Calculated properties

formula & symmetry & case & method & remark & result \\
\hline
RuB (ruthenium monoboride) & I4_1md & (110) surface, thickness t = 6.0 Å & optPBE-vdW & doubtful: it includes the strain energy of another functional's geometry & specific surface energy 2.83 J/m² \\
Mg2Ir3Zn6 & C2/m & neutral vacancy on the Ir sublattice (next to 2 Mg and 10 Zn), supercell of 33 atoms & DFT (PBEsol) & - & average DOS within approximately ±0.4 eV of the Fermi level 0.392 states/eV per atom \\
Ca2SnO4 & Pbam & Sc substituting for Sn, 1 in 4 & DFT (r2SCAN) & - & substitution energy E_sub -2.42 eV \\
Pt3Ag2(101) & I4/mmm & thickness t = 8.3 Å & SevenNet-l3i5 (machine-learned potential) & - & specific surface energy 1.39 J/m² \\
RbAgInCl6 & C2 & neutral interstitial He atom, 27-atom supercell, referenced to the pure elements & DFT (r2SCAN) & - & E_form 0.05 eV \\
Fe2GaSi & P4/mmm & In substituting for Si, substitution level 1/8 & HISS & doubtful & M_tot per cell 33.28 μB \\
Sc5PS4 & Immm & - & DFT (r2SCAN) & - & unit-cell edge length a 3.702 Å; lattice constant b 5.230 Å; c 18.50 Å; crystallographic density D_x 3.560 g/cm³; ⟨d_NN⟩ 2.603 Å; shortest interatomic distance 2.587 Å \\
Mn3FeB4 & Pm & - & r2SCAN+rVV10 & - & magnetic moment 1.02 μB/atom \\
TiTa2V3C3 & P3m1 & N substituting for C (site 2 of 3), 16.7% N doping & DFT-LDA & - & average DOS within approximately ±0.4 eV of the Fermi level 0.622 states/eV per atom \\
Ga2AlP3 & Pm & neutral vacancy on the Ga sublattice (site 4 of 4), 24-atom supercell, referenced to the pure elements & DFT (r2SCAN) & - & E_form 4.72 eV \\
CuNiSbS3(010) & P2_12_12_1 & thickness t = 3.7 Å & DFT (PBEsol) & - & electron affinity (EA) 5.08 eV \\
SrScAgSSe2 & Cmcm & (110) surface, 11.5 Å film & r2SCAN+D3(BJ)-ATM & - & electron affinity (EA) 3.43 eV \\
Sr2H3B5O11 & C2 & neutral vacancy on the H sublattice (2-fold site), 42-atom supercell, referenced to the pure elements & hybrid DFT (HSE06) & - & E_form 2.88 eV \\
V4W5 & I4/mmm & - & DFT (r2SCAN) & - & unit-cell edge length a 9.235 Å; c 3.091 Å; crystallographic density D_x 14.15 g/cm³; ⟨d_NN⟩ 2.652 Å; shortest interatomic distance 2.650 Å \\
LuHOSe(100) & P2_1/m & thickness t = 15.2 Å & hybrid DFT (HSE06) & - & electron affinity (EA) 2.42 eV \\
Na2NiGaF7 & Imma & Zn substituting for Na (site 1 of 2), 1 in 8 & N12 & not the ground state & calculated largest E_g near the Fermi energy 1.351 eV; calculated gap between the highest occupied and lowest unoccupied levels 0.000 eV \\